First-principles data

## gaseous Ti(OEt)⁺, triplet, cation of: ethoxotitanium
PBE0-D3(BJ)//ωB97X-D3(BJ) results
remark: the singlet is spin-contaminated, so the true gap is probably about twice this
singlet–triplet electronic energy gap (ES − ET): 0.42 eV

## gaseous WBr4, name: tungsten tetrabromide
ωB97M-V//ωB97X-D3(BJ) results
remark: the singlet is spin-contaminated, so the true gap is probably about twice this
singlet–triplet electronic energy gap (ES − ET): 0.31 eV

## gaseous NiF(dmap), name: (1-dimethylamino-2-propoxo)fluoronickel
B2GP-PLYP-D3(BJ)//ωB97X-D3(BJ) results
remark: the singlet is spin-contaminated, so the true gap may differ much
singlet–triplet electronic energy gap (ES − ET): 0.50 eV

## gaseous PdO(OH)⁻, triplet, anion of: hydroxooxopalladium
PBE0-D3(BJ)//ωB97X-D3(BJ) results
remark: the singlet is spin-contaminated, so the true gap is probably about twice this
singlet–triplet electronic energy gap (ES − ET): 0.33 eV

## gaseous As(SH), name: (sulfanyl)arsenic
ωB97M-V//ωB97X-D3(BJ) results
remark: the singlet is spin-contaminated, so the true gap is probably about twice this
singlet–triplet electronic energy gap (ES − ET): 0.18 eV

## gaseous MoO(acac)⁺, triplet, cation of: (acetylacetonato)oxomolybdenum
r2SCAN-D4//ωB97X-D3(BJ) results
remark: the singlet is spin-contaminated, so the true gap may differ much
singlet–triplet electronic energy gap (ES − ET): 0.18 eV

## gaseous RhBr2⁻, triplet, anion of: rhodium dibromide
B2GP-PLYP-D3(BJ)//ωB97X-D3(BJ) results
remark: the singlet is spin-contaminated, so the true gap is probably about twice this
singlet–triplet electronic energy gap (ES − ET): 0.47 eV

## gaseous RuF5⁺, triplet, cation of: ruthenium pentafluoride
PBE0-D3(BJ)//ωB97X-D3(BJ) results
remark: the singlet is spin-contaminated, so the true gap is probably about twice this
singlet–triplet electronic energy gap (ES − ET): 0.30 eV

## gaseous SeCl⁺, triplet, cation of: selenium monochloride
ωB97M-V//ωB97X-D3(BJ) results
remark: the singlet is spin-contaminated, so the true gap is probably about twice this
singlet–triplet electronic energy gap (ES − ET): 0.32 eV

## gaseous W(CO)(PH3), name: carbonyl(phosphine)tungsten
ωB97M-V//ωB97X-D3(BJ) results
remark: the singlet is spin-contaminated, so the true gap is probably about twice this
singlet–triplet electronic energy gap (ES − ET): 0.27 eV

## gaseous TiO, name: titanium monoxide
B2GP-PLYP-D3(BJ)//ωB97X-D3(BJ) results
remark: the singlet is spin-contaminated, so the true gap is probably about twice this
singlet–triplet electronic energy gap (ES − ET): 0.22 eV

## gaseous VMe3, name: trimethylvanadium
ωB97M-V//ωB97X-D3(BJ) results
remark: the singlet is spin-contaminated, so the true gap is probably about twice this
singlet–triplet electronic energy gap (ES − ET): 0.42 eV

## gaseous Nb(NEt2)2⁺, triplet, rearranged, cation of: bis(diethylamido)niobium
r2SCAN-D4//ωB97X-D3(BJ) results
remark: the singlet is spin-contaminated, so the true gap is probably about twice this
singlet–triplet electronic energy gap (ES − ET): 0.16 eV

## gaseous IrMeCl2, name: dichloro(methyl)iridium
ωB97M-V//ωB97X-D3(BJ) results
remark: the singlet is spin-contaminated, so the true gap is probably about twice this
singlet–triplet electronic energy gap (ES − ET): 0.30 eV

## gaseous NiCp(OH), name: (cyclopentadienyl)(hydroxo)nickel
ωB97M-V//ωB97X-D3(BJ) results
remark: the singlet is spin-contaminated, so the true gap is probably about twice this
singlet–triplet electronic energy gap (ES − ET): 0.51 eV

## gaseous RuMe⁻, triplet, anion of: methylruthenium
B2GP-PLYP-D3(BJ)//ωB97X-D3(BJ) results
remark: the singlet is spin-contaminated, so the true gap is probably about twice this
singlet–triplet electronic energy gap (ES − ET): 0.39 eV

## gaseous Ti(NH2)2, name: diamidotitanium
r2SCAN-D4//ωB97X-D3(BJ) results
remark: the singlet is spin-contaminated, so the true gap is probably about twice this
singlet–triplet electronic energy gap (ES − ET): 0.38 eV

## gaseous IrCp(PF3), name: (cyclopentadienyl)(trifluorophosphine)iridium
PBE0-D3(BJ)//ωB97X-D3(BJ) results
remark: the singlet is spin-contaminated, so the true gap may differ much; a ground state's spin is unsure
singlet–triplet electronic energy gap (ES − ET): 0.11 eV

## gaseous IrCp(PMe3), name: (cyclopentadienyl)(trimethylphosphine)iridium
ωB97M-V//ωB97X-D3(BJ) results
remark: the singlet is spin-contaminated, so the true gap is probably about twice this
singlet–triplet electronic energy gap (ES − ET): 0.21 eV

## gaseous NiOI⁻, triplet, anion of: iodooxonickel
r2SCAN-D4//ωB97X-D3(BJ) results
remark: the singlet is spin-contaminated, so the true gap is probably about twice this
singlet–triplet electronic energy gap (ES − ET): 0.45 eV

## gaseous Ru(EtCp)⁻, triplet, anion of: (ethylcyclopentadienyl)ruthenium
r2SCAN-D4//ωB97X-D3(BJ) results
remark: the singlet is spin-contaminated, so the true gap is probably about twice this; a ground state's spin is unsure
singlet–triplet electronic energy gap (ES − ET): 0.28 eV

## gaseous TaH2Cl, name: chlorodihydridotantalum
ωB97M-V//ωB97X-D3(BJ) results
remark: the singlet is spin-contaminated, so the true gap is probably about twice this
singlet–triplet electronic energy gap (ES − ET): 0.21 eV

## gaseous Ge(hmds)⁻, triplet, anion of: (bis(trimethylsilyl)amido)germanium
ωB97M-V//ωB97X-D3(BJ) results
remark: the singlet is spin-contaminated, so the true gap is probably about twice this
singlet–triplet electronic energy gap (ES − ET): 0.18 eV

## gaseous MoH4, name: molybdenum tetrahydride
ωB97M-V//ωB97X-D3(BJ) results
remark: the singlet is spin-contaminated, so the true gap is probably about twice this
singlet–triplet electronic energy gap (ES − ET): 0.43 eV

## gaseous IrBr3, name: iridium tribromide
B2GP-PLYP-D3(BJ)//ωB97X-D3(BJ) results
singlet–triplet electronic energy gap (ES − ET): 0.13 eV
change in electronic energy from triplet to quintet: 0.36 eV

## gaseous Ni(O)H⁻, triplet, anion of: hydridooxonickel
B2GP-PLYP-D3(BJ)//ωB97X-D3(BJ) results
remark: the singlet is spin-contaminated, so the true gap is probably about twice this
singlet–triplet electronic energy gap (ES − ET): 0.50 eV

## gaseous W(PF3)2, name: bis(trifluorophosphine)tungsten
PBE0-D3(BJ)//ωB97X-D3(BJ) results
remark: the singlet is spin-contaminated, so the true gap may differ much
singlet–triplet electronic energy gap (ES − ET): 0.23 eV

## gaseous Hf(NCO)⁻, triplet, anion of: (isocyanato)hafnium
r2SCAN-D4//ωB97X-D3(BJ) results
remark: the singlet is spin-contaminated, so the true gap is probably about twice this
singlet–triplet electronic energy gap (ES − ET): 0.13 eV

## gaseous IrH, name: iridium monohydride
PBE0-D3(BJ)//ωB97X-D3(BJ) results
remark: the singlet is spin-contaminated, so the true gap is probably about twice this
singlet–triplet electronic energy gap (ES − ET): 0.25 eV

## gaseous TeI⁺, triplet, cation of: tellurium monoiodide
ωB97M-V//ωB97X-D3(BJ) results
remark: the singlet is spin-contaminated, so the true gap is probably about twice this
singlet–triplet electronic energy gap (ES − ET): 0.25 eV

## gaseous TaCl(NMe2)⁺, triplet, cation of: chloro(dimethylamido)tantalum
r2SCAN-D4//ωB97X-D3(BJ) results
remark: the singlet is spin-contaminated, so the true gap may differ much; a ground state's spin is unsure
singlet–triplet electronic energy gap (ES − ET): 0.09 eV

## gaseous TiCl(OMe)2⁻, triplet, anion of: chlorodimethoxotitanium
ωB97M-V//ωB97X-D3(BJ) results
remark: the singlet is spin-contaminated, so the true gap may differ much; a ground state's spin is unsure
singlet–triplet electronic energy gap (ES − ET): 0.06 eV